First-principles data

## β-Ti3Au (space group Pm-3n), Co substituting for Au, 25% Co
HSEsol results
density of states within about 0.4 eV of the Fermi energy: 0.718 states/eV per atom

## Ba₃Ga₂Al₃ (space group P6₃/mmc), potassium replacing barium (14-fold site), substitution level 1/12
rev-vdW-DF2 results
density of states within about 0.4 eV of the Fermi energy: 0.481 states/eV per atom

## PtSi2 (space group Pnnm), Bi substituting for Si, 1 in 16
r2SCAN+SOC results
density of states within about 0.4 eV of the Fermi energy: 0.308 states/eV per atom

## Ag3SeF2 (space group Immm)
SOGGA11 results
density of states within about 0.4 eV of the Fermi energy: 0.247 states/eV per atom

## Hf2TiNi4Ge4 (space group Immm), neutral Ni-on-Ge antisite (9-fold site), 33-atom cell
HSE12 results
density of states within about 0.4 eV of the Fermi energy: 0.271 states/eV per atom

## CrRh7 (space group Fm-3m), neutral Cr vacancy, 32-atom cell
HSE results
density of states within about 0.4 eV of the Fermi energy: 0.781 states/eV per atom
spin polarization near the Fermi level: 12.81 %
largest atomic spin magnetic moment: 3.274 Bohr magnetons

## NbS (space group P3m1), aluminum replacing niobium, substitution level 1/18
r²SCAN results
density of states within about 0.4 eV of the Fermi energy: 0.595 states/eV per atom

## Th2Al2C3 (space group Pnnm)
r2SCAN+SOC results
density of states within about 0.4 eV of the Fermi energy: 0.140 states/eV per atom

## GeSi₁₁C₂ (space group Cm)
r²SCAN results
density of states within about 0.4 eV of the Fermi energy: 0.043 states/eV per atom

## MgSc₂Ru₄Al (space group P4/mmm)
WC results
density of states within about 0.4 eV of the Fermi energy: 0.995 states/eV per atom

## NbSnS₂Se₂ (space group C2/m)
r²SCAN results
density of states within about 0.4 eV of the Fermi energy: 0.310 states/eV per atom

## Ni3Sn-type Ti₃In
LDA results
density of states within about 0.4 eV of the Fermi energy: 1.308 states/eV per atom

## Be₁₇Hf₂ (space group R3̄m), neutral vacant beryllium site (10-fold site), 38 atoms/cell
EV93 results
density of states within about 0.4 eV of the Fermi energy: 0.181 states/eV per atom

## Zr5Sb3S (space group P63/mcm)
HSE results
density of states within about 0.4 eV of the Fermi energy: 0.436 states/eV per atom

## Ru₂Cu₇Al₃ (space group P3m1), neutral vacant copper site (next to 3 Al and 8 Cu), 36 atoms/cell
HSE results
density of states within about 0.4 eV of the Fermi energy: 0.305 states/eV per atom

## Sc₅Si₃ (space group P6₃/mcm)
r²SCAN results
density of states within about 0.4 eV of the Fermi energy: 0.602 states/eV per atom